Calculated properties

Calculations on dolomite-type MgCdC2O6 [R-3] (-1.5% uniaxial strain along [11-20]) with r2SCAN yield an energy relative to the unstrained cell of 1.333 meV/atom and a uniaxial stress, positive in tension of -2.580 GPa.

Calculations on Ga2AlAs2Sb [P3m1] with PET-OMAD-S (machine-learned potential) yield a shear modulus (Hill average) of 31.05 GPa, a Young's modulus (Hill average) of 78.97 GPa, an elastic constant C11 of 99.40 GPa, an elastic constant C12 of 39.92 GPa, an elastic constant C13 of 29.78 GPa and an elastic constant C33 of 122.1 GPa.

With HSE06, we obtain for MgZnSSe [R3m] a theoretical smallest direct gap of 2.803 eV.

With N12-SX, we obtain for Mg3MnO4 [Cmmm] a theoretical band gap of 3.7 eV.

With HSE06, we obtain for Ga3N2Sb [R32] a theoretical smallest direct gap of 1.977 eV and a hole mass (harmonic mean over directions) of 1.770 m_e.

Calculations on C16H24B2P2 [P-1] (pressure: 1 GPa) with HSE06+D3(BJ) yield a theoretical band gap of 4.9 eV.

Calculations on Sr2CdAuZn4 [Pm] with r2SCAN yield a density of states within about 0.2 eV of the Fermi level of 0.527 states/eV per atom.

With EAM (force field), we obtain for MgPd2Ag [F-43m] a volume of 17 Å³/atom.

Calculations on As3NbO7 [C2221] with PBEsol yield a volume of 13 Å³/atom.

Calculations on RuCo2Pt5Ni2 [P2/m] with optB86b-vdW yield a theoretical band gap of 0.0 eV.

With PET-MAD-S 1.6 (machine-learned potential), we obtain for Ta2SC [P63/mmc] (remark: without LO-TO splitting) a top optical phonon of 666 cm-1.

With HSE06, we obtain for YAB (YAl3B4O12) (pressure: 8 GPa) a lattice constant a of 9.198 Å, a lattice constant c of 7.077 Å, a density of 3.892 g/cm³, a mean distance to the nearest neighbour of 1.480 Å, a shortest distance from B to its first shell of neighbours of 1.358 Å and a longest distance from B to its first shell of neighbours of 1.371 Å. In experiments on YAl3B4O12 (huntite type, R32) at ambient pressure, a = 9.295, c = 7.243 Å (single crystal, X-ray diffraction) and the density is 3.72 g/cm³ (single crystal).